DFT results

At the transition-state theory on HSE06-D3(BJ)//r2SCAN+rVV10 level, the reaction O-H* + MoCp2H2 → O-MoH(C5H5)2* + H2 (MoCp2H2 = bis(cyclopentadienyl)dihydridomolybdenum) at a full inhibitor layer of bis(dimethylamino)dimethylsilane (bound by SiMe2(NMe2)2 + H* → SiC4H12N* + C2H7N; 2.1 per nm²) on amorphous SiO₂ surface bearing 4.1 OH groups per nm² (lateral cell area 1.45 nm², under 10 Pa of gas) (remark: not checked against measurements; a spectator ligand has slipped on or left its metal; an unconfirmed saddle; one patch of a glass that a learned potential made; the slab has a lower form; with estimated vibrations) shows an activation energy for reaction out of the adsorbed state from the Arrhenius equation at 250 °C of 3.19 eV, a log10 k_fwd (k_fwd in s⁻¹, adsorbed reactant) at 250 °C of -18.0, a lg(k_rev/s⁻¹), T = 250 °C of -7.7 and a base-10 logarithm of the reactive sticking coefficient, 250 °C of -27.6.
According to transition-state theory on rev-vdW-DF2//r2SCAN+rVV10, the reaction CF3COOH → C2OF3* + O* + H* (in which further bonds part too) on bare W(110) (1.13 nm² cell, gas at 10 Pa) (remark: this method missed its lab check on sticking probabilities) has an activation energy for reaction out of the adsorbed state from the Arrhenius equation at 250 °C of 0.44 eV, a log10 k_fwd (k_fwd in s⁻¹, adsorbed reactant) at 250 °C of 9.1 and a base-10 logarithm of the reactive sticking coefficient, 250 °C of 0.0.
According to transition-state theory on optB88-vdW//r2SCAN+rVV10, the reaction PH2(tBu) → PH(tBu)* + H* (opening one of the surface's Si-Si bonds; PH2(tBu) = (tert-butyl)phosphine) on Si(110), with one H on each top Si atom (1.25 nm² cell, gas at 10 Pa) (remark: r2SCAN+rVV10 missed its lab check on sticking probabilities) has an activation energy for reaction out of the adsorbed state from the Arrhenius equation at 250 °C of 1.54 eV, a log10 k_fwd (k_fwd in s⁻¹, adsorbed reactant) at 250 °C of -3.1, a lg(k_rev/s⁻¹), T = 250 °C of 1.5 and a log10 of the forward rate per site in s⁻¹ at 250 °C, ignoring the reverse reaction of -11.6.
At the transition-state theory on r2SCAN+rVV10 level, the reaction Hf(OtBu)4 → C16H35HfO4* + H* (by C-H scission; Hf(OtBu)4 = tetrakis(tert-butoxo)hafnium) at a full inhibitor layer of butanethiol (bound by BuSH → C4H9S* + ½ H2; 6.1 per nm²) on clean (111) surface of copper (lateral cell area 1.48 nm², under 10 Pa of gas) (remark: not checked against measurements; a surface atom is drawn up, over an unknown barrier; from a constrained structure, not a true saddle; with estimated vibrations) shows an activation energy for reaction out of the adsorbed state from the Arrhenius equation at 250 °C of 4.07 eV, a log10 of the first-order pre-exponential factor for reaction of the adsorbed species in s⁻¹ at 250 °C of 11.6, a log10 k_fwd (k_fwd in s⁻¹, adsorbed reactant) at 250 °C of -27.6 and a base-10 logarithm of the reactive sticking coefficient, 250 °C of -44.1.
According to transition-state theory on HSE06-D3(BJ)//r2SCAN+rVV10, the reaction Hf(NEtMe)4 → HfC12H32N4(H)* (in which the surface's O-H bond parts, with what it took from the surface in brackets; Hf(NEtMe)4 = tetrakis(ethylmethylamido)hafnium) at a full inhibitor layer of bis(dimethylamino)dimethylsilane (bound by SiMe2(NMe2)2 + H* → SiC4H12N* + C2H7N; 1.7 per nm²) on amorphous HfO₂ surface bearing 6.7 OH groups per nm² (lateral cell area 1.19 nm², under 10 Pa of gas) (remark: not checked against measurements; one patch of a glass that a learned potential made; with estimated vibrations) has an activation energy for reaction out of the adsorbed state from the Arrhenius equation at 250 °C of 0.54 eV, a log10 k_fwd (k_fwd in s⁻¹, adsorbed reactant) at 250 °C of 6.2 and a log10 of the forward rate per site in s⁻¹ at 250 °C, ignoring the reverse reaction of -0.3.
According to transition-state theory on ωB97M-V//r2SCAN+rVV10, the reaction N-H* + Hf(OiPr)4 → N-Hf(OiPr)3* + iPrOH (Hf(OiPr)4 = tetraisopropoxohafnium) at a full inhibitor layer of acetic acid (bound by AcOH + NH2* → C2H3O2* + NH3; 4.3 per nm²) on a-Si₃N₄ with 4.3 NH₂/nm² and 4.3 NH/nm² (lateral cell area 1.16 nm², under 10 Pa of gas) (remark: not checked against measurements; crowded by its periodic images; its edge-sharing tetrahedra may be unusually reactive; one patch of a glass that a learned potential made; the slab has a lower form; with estimated vibrations) has an activation energy for reaction out of the adsorbed state from the Arrhenius equation at 250 °C of 1.63 eV and a log10 k_fwd (k_fwd in s⁻¹, adsorbed reactant) at 250 °C of -2.6.
According to transition-state theory on HSE06-D3(BJ)//r2SCAN+rVV10, the reaction O-H* + Hf(NMe2)4 → O-Hf(NMe2)3* + HNMe2 (Hf(NMe2)4 = tetrakis(dimethylamido)hafnium) at a full inhibitor layer of acetylacetone (enol) (bound by Hacac + OH* → C5H7O2* + H2O; 3.6 per nm²), less one molecule per cell, on amorphous Al₂O₃ surface bearing 7.2 OH groups per nm² (lateral cell area 1.11 nm², under 10 Pa of gas) (remark: not checked against measurements; an unconfirmed saddle; one patch of a glass that a learned potential made; the slab has a lower form; with estimated vibrations) has an activation energy for reaction out of the adsorbed state from the Arrhenius equation at 250 °C of 1.42 eV, a log10 k_fwd (k_fwd in s⁻¹, adsorbed reactant) at 250 °C of -6.1, a lg(k_rev/s⁻¹), T = 250 °C of 11.4 and a base-10 logarithm of the reactive sticking coefficient, 250 °C of -18.8.
According to transition-state theory on optB88-vdW//r2SCAN+rVV10, the reaction [CH3O3S]* + MoCl5 → Cl* + [CH3O3S]MoCl4* at a full inhibitor layer of methanesulfonic acid (bound by MeSO3H → CH3SO3* + ½ H2; 5.9 per nm²) on clean (110) surface of molybdenum (lateral cell area 1.54 nm², under 10 Pa of gas) (remark: not checked against measurements; each molecule is taken to wait as the bound ion; from a constrained structure, not a true saddle; includes a rearrangement of the surface; the adsorbed precursor is ionized, so this holds only at about one per cell; the top may be a constrained point on the way into the layer; with estimated vibrations) has an activation energy for reaction out of the adsorbed state from the Arrhenius equation at 400 °C of 1.36 eV, a log10 k_fwd (k_fwd in s⁻¹, adsorbed reactant) at 400 °C of 1.8 and a log10 of the forward rate per site in s⁻¹ at 400 °C, ignoring the reverse reaction of -1.6.
According to transition-state theory on r2SCAN+rVV10, the reaction O-H* + Hf(NMe2)4 → O-Hf(NMe2)3* + HNMe2 (Hf(NMe2)4 = tetrakis(dimethylamido)hafnium) at a full inhibitor layer of (dimethylamino)trimethylsilane (bound by SiMe3(NMe2) + H* → SiC3H9* + C2H7N; 3.4 per nm²), less one molecule per cell, on amorphous InGaZnO₄ surface bearing 6.9 OH groups per nm² (lateral cell area 1.16 nm², under 10 Pa of gas) (remark: not checked against measurements; one patch of a glass that a learned potential made; the slab has a lower form; with estimated vibrations) has an activation energy for reaction out of the adsorbed state from the Arrhenius equation at 250 °C of 0.94 eV, a log10 of the first-order pre-exponential factor for reaction of the adsorbed species in s⁻¹ at 250 °C of 8.6, a log10 k_fwd (k_fwd in s⁻¹, adsorbed reactant) at 250 °C of -0.4, a lg(k_rev/s⁻¹), T = 250 °C of 6.5 and a base-10 logarithm of the reactive sticking coefficient, 250 °C of -12.9.
At the transition-state theory on optB88-vdW//r2SCAN+rVV10 level, the reaction NH3 → NH2* + H* on clean (0001) surface of ruthenium (lateral cell area 1.01 nm², under 10 Pa of gas) (remark: r2SCAN+rVV10 missed its lab check on sticking probabilities) shows an activation energy for reaction out of the adsorbed state from the Arrhenius equation at 250 °C of 1.09 eV, a log10 k_fwd (k_fwd in s⁻¹, adsorbed reactant) at 250 °C of 1.7, a lg(k_rev/s⁻¹), T = 250 °C of 0.5 and a base-10 logarithm of the reactive sticking coefficient, 250 °C of -3.8.
At the transition-state theory on rev-vdW-DF2//r2SCAN+rVV10 level, the reaction [C2H5O]* + MoCl5 → Cl* + [C2H5O]MoCl4 at a full inhibitor layer of ethanol (bound by EtOH + OH* → C2H5O* + H2O; 5.6 per nm²), less one molecule per cell, on Cu₂O(100) with 5.6 bridging OH per 100 Å² (model for the native oxide on copper) (lateral cell area 1.43 nm², under 10 Pa of gas) (remark: not checked against measurements; from a constrained structure, not a true saddle; with estimated vibrations) shows an activation energy for reaction out of the adsorbed state from the Arrhenius equation at 400 °C of 0.65 eV, a log10 k_fwd (k_fwd in s⁻¹, adsorbed reactant) at 400 °C of 8.7 and a base-10 logarithm of the reactive sticking coefficient, 400 °C of -1.0.
According to transition-state theory on HSE06-D3(BJ)//r2SCAN+rVV10, the reaction O-H* + HfCp2Cl2 → O-Hf(C5H5)Cl2* + CpH (HfCp2Cl2 = dichlorobis(cyclopentadienyl)hafnium) on hydroxylated ZrO₂(1̄11) in the monoclinic phase, with 4.5 bridging OH/nm² (lateral cell area 1.33 nm², under 10 Pa of gas) (remark: r2SCAN+rVV10 missed its lab check on sticking probabilities; a higher saddle may lie on the way; a lower path may exist; includes a rearrangement of the surface; other bonds change too; with estimated vibrations) has an activation energy for reaction out of the adsorbed state from the Arrhenius equation at 250 °C of 1.10 eV and a log10 k_fwd (k_fwd in s⁻¹, adsorbed reactant) at 250 °C of 1.7.